Calculated properties

* ZrTiSe2Te2, Ta at the Zr position (Ta(Zr)) in a sheet, substituted fraction x = 1/12: DFT-PBEsol cell length a 3.647 Å, cell parameter along the b axis 6.338 Å, out-of-plane distance between the outermost atoms 3.676 Å, ⟨d_NN⟩ (dopant site, 6-fold coordination) 2.642 Å, ΔA_atom/A_atom -0.619 %
* Zr2Cu2GeSiAs2 in P-4m2, No. 115, neutral vacant Zr site (Va(Zr)), 32-atom host supercell, chemical potentials taken from the elemental phases: SevenNet-0 (machine-learned potential) energy of formation 3.4 eV
* CdAs2 in P41212, (001) surface, 15.5 Å film: DFT-HSE06 mean nearest-neighbor separation 2.483 Å, film thickness t from the outermost nuclear positions 13.43 Å, minimum atomic pair distance r_min 2.400 Å
* Sr2CuPAs in Cmc21, No. 36: BEEF-vdW (remark: doubtful: it includes the strain energy of another functional's geometry) formation energy -0.8 eV atom⁻¹
* Bi2Se2Te, S at the Se position (S(Se)) (3-fold site) in a sheet, 25% S-doped: rMGGAC (remark: doubtful) conduction band minimum below the vacuum level 4.2 eV
* BaCu2HfSe4 in I222, No. 23: TM calculated minimum direct band gap 1.454 eV
* VCrRuGa in F-43m, (110) surface, 6.3 Å film: DFT-PBEsol (remark: doubtful) mean nearest-neighbor separation 2.472 Å, film thickness t from the outermost nuclear positions 4.690 Å, minimum atomic pair distance r_min 2.345 Å
* Ga3Al2P4Sb(010) surface in Imm2, No. 44, film 7.9 angstroms in thickness: DFT-PBEsol VBM depth below vacuum 4.7 eV
* ScAgGa(100) surface in Immm, No. 71, film 8.9 angstroms in thickness: DFT-HSE06 calculated E_gap 0.0 eV
* PdCo3SiGe3 in Cm, No. 8: DFT-r2SCAN average DOS within approximately ±0.4 eV of the Fermi level 0.531 states/eV per atom
* Zr3TiNi4Ge4 in P-43m, No. 215: DFT-PBEsol reciprocal of the direction-averaged inverse hole effective mass 0.658 m0, G_VRH 86.91 GPa, aggregate Young's modulus Y (VRH) 219.3 GPa, Γ-point frequency of the computational cell's topmost phonon branch 271.8 cm-1, mixing energy relative to TiNiGe and ZrNiGe in the F-43m structure 13.38 meV atom⁻¹, polycrystalline Poisson's ratio ν (Hill average) 0.262
* LaAuO3 in P21/m, No. 11, neutral Cu interstitial defect (Cu(i)), 30-atom host supercell: DFT-PBEsol net spin magnetisation per cell 1 Bohr magnetons, largest local magnetic moment (spin contribution) 0.331 Bohr magnetons
* Fe3Pt4Ni in Pmma: r2SCAN+rVV10 average DOS within approximately ±0.4 eV of the Fermi level 0.620 states/eV per atom, spin polarization near the Fermi level -47.91 %, largest local magnetic moment (spin contribution) 3.370 Bohr magnetons
* SrPtZn in Pnma, (010) surface, 4.4 Å film: SevenNet-l3i5 (machine-learned potential) surface energy 0.4 J m-2
* Cd4ZnS4Se(11-20) surface in R3m, No. 160, film 8.2 angstroms in thickness: sX-LDA (remark: doubtful: it includes the strain energy of another functional's geometry) surface energy 0.5 J m-2
* AuCu in R-3m: r2SCAN+rVV10 average DOS within approximately ±0.4 eV of the Fermi level 0.295 states/eV per atom
* Ca2PtNiN in P4/mmm, No. 123, Pd at the Pt position (Pd(Pt)), substituted fraction x = 1/6: r2SCAN+SOC substitutional energy 0.3 eV
* Pb6Se5Te(10-10) surface in P-3m1, No. 164, film 3.8 angstroms in thickness: rSCAN (remark: doubtful: it includes the strain energy of another functional's geometry) surface energy 0.4 J m-2
* ordered Zr0.6Ti0.4N(010) surface in Immm, No. 71, film 8.9 angstroms in thickness: DFT (LDA) (remark: doubtful: it includes the strain energy of another functional's geometry) surface energy 1.8 J m-2
* HfTaPt2Si2 in Pmn21, No. 31: DFT-HSE06 calculated E_gap 0.0 eV
* Cu5Al in P-62m, No. 189: DFT-PBEsol volume 12 A^3/atom
* Hf3Sc3Rh4In6 in Amm2, No. 38: DFT-r2SCAN formation energy -0.7 eV atom⁻¹
* RhPd3As8 in R-3, No. 148, In at the Pd position (In(Pd)), substituted fraction x = 1/6: SevenNet-0 (machine-learned potential) substitutional energy 1.0 eV
* B11 TiAu in P4/nmm, Ni substituting for Ti, 1 in 16: MACE-MPA-0 (machine-learned potential) substitutional energy 1.1 eV
* SiS2-type BeBr2: PBEsol+D3(BJ) calculated widest band gap in the vicinity of the Fermi level 5.234 eV, calculated energy separation between the highest filled and lowest empty states 5.234 eV
* Bi2Sb2SeTe5 in C2/m, Mn substituting for Bi, 1 in 6: N12 net spin magnetisation per cell 3.982 Bohr magnetons, largest local magnetic moment (spin contribution) 3.822 Bohr magnetons
* ZrSnSe4 in I-4, I substituting for Se, 1 in 20: DFT-HSE06 calculated widest band gap in the vicinity of the Fermi level 1.415 eV, calculated energy separation between the highest filled and lowest empty states 0.000 eV
* Fe23RuSi4 in R3m: r2SCAN+rVV10 average DOS within approximately ±0.4 eV of the Fermi level 0.589 states/eV per atom, spin polarization near the Fermi level -35.13 %, largest local magnetic moment (spin contribution) 2.751 Bohr magnetons
* LiYB4H16 in P-42m, No. 111, neutral vacant H site (Va(H)) (site 1 of 3), 44-atom host supercell: rev-vdW-DF2 net spin magnetisation per cell 1 Bohr magnetons, largest local magnetic moment (spin contribution) 0.289 Bohr magnetons
* Hf2VPtSe6Te2 in Pm: r2SCAN+D3(BJ) average distance from Pt to its 6 nearest neighbors 2.597 Å, average distance from V to its 6 nearest neighbors 2.597 Å
* MoIr2Al in P4/mmm, No. 123: DFT-PBEsol Debye temperature from elastic constants 459.8 K
* AgRh3NiPt4 in Fmm2, No. 42: DFT-PBEsol volume 14 A^3/atom